crystal; space group; method; result
hexagonal Y3Zr3NiTe2; P-62m, #189; r2SCAN; "unscreened plasma energy of free electrons 2.47 eV; least unscreened plasma energy over polarisations 1.68 eV; lowest plasmon 16.10 eV; sunlight absorbed by an opaque piece 51 %; daylight through a 10 nm film 33 %; width of hyperbolic range 0.00 eV"
La2Pd4ZnAs3; P-4m2; r2SCAN; "permittivity at 633 nm (ε1) 0.69; permittivity at 633 nm (ε2) 14"